Formula, Space group, Functional, ΔE_mix vs. I4/mmm Sc₃Au₄ and I4/mmm Hf₃Au₄ [meV atom⁻¹]
HfSc₅Au₈, "Cmmm, no. 65", GGA-PBEsol, 21.79